{"formula": "zinc-doped ZrO2 in the polar Pca2_1 phase, Zn on 3.12% of cation sites with compensating V_O on 1.56% of O sites", "case": "(001) layer strained biaxially by +2%, random alloy modelled by a single Zr31ZnO63 SQS, no domain walls, long axis as 1 and polarization direction as 3, fluorite taken as the nonpolar reference", "xc": "DFT (LDA)", "remark": "not checked against measurements", "e33 [C/m²]": -2.14, "e31 [C/m²]": -2.11, "e32 [C/m²]": -1.91, "e15 [C/m²]": -0.37, "e24 [C/m²]": 0.61}
{"formula": "polar Pca2₁ phase of ZrO2 with 6.25 cat.% Ge and 6.25 cat.% Ti", "case": "0 GPa, Zr28Ge2Ti2O64 quasirandom supercell, single configuration, single domain, 1-axis on the long axis, 3-axis on the polarization vector as defined from cubic fluorite", "xc": "DFT (LDA)", "remark": "not checked against measurements", "e33 [C/m²]": -2.52, "e31 [C/m²]": -2.55, "e32 [C/m²]": -2.65, "e15 [C/m²]": -0.31, "e24 [C/m²]": 1.08}
{"formula": "wz-GaN with a cation-site Cr concentration of 25%", "case": "fully relaxed, single Ga36Cr12N48 SQS, single domain", "xc": "DFT-HSE06", "remark": "not checked against measurements; an electronic state is unsure", "e33 [C/m²]": 1.16, "e31 [C/m²]": -0.40, "e15 [C/m²]": -0.01, "e31,f piezoelectric coefficient of a substrate-clamped film [C/m²]": -0.86}
{"formula": "polar orthorhombic (Pca21) HfO2 with La on 6.25% of the cation sites and W on 3.12% of the cation sites", "case": "stress-free, one quasi-random Hf29La2WO64 cell, single domain, axis 1 the long one and 3 along the polarization as counted from fluorite", "xc": "DFT-r2SCAN", "remark": "not checked against measurements", "e33 [C/m²]": -1.55, "e31 [C/m²]": -2.49, "e32 [C/m²]": -1.63, "e15 [C/m²]": -0.37, "e24 [C/m²]": 0.56}